First-principles data

With HSE06, we obtain for CdZnTeS (P3m1) a formation energy per atom of -0.7 eV per atom.
With r²SCAN, we obtain for RbNaMgSb (P4/nmm, no. 129) a formation energy per atom of -0.5 eV per atom.
With r²SCAN, we obtain for Ti2AlGe3 (Amm2) a formation energy per atom of -0.5 eV per atom.
Calculations on Tb3YN2 (P63/mmc) with r²SCAN yield a formation energy per atom of -1.3 eV per atom.
Calculations on KAcS2 (P63/mmc, no. 194) with r²SCAN+rVV10 yield a formation energy per atom of -2.2 eV per atom.
With vdW-DF-cx, we obtain for Ta3SeS8 (P21/m, no. 11) a formation energy per atom of -0.9 eV per atom.
With r²SCAN, we obtain for SmPd4Au5 (P4/m, no. 83) a formation energy per atom of -0.4 eV per atom.
With r²SCAN+rVV10, we obtain for K2AgInP2 (Ibam, no. 72) a formation energy per atom of -0.4 eV per atom.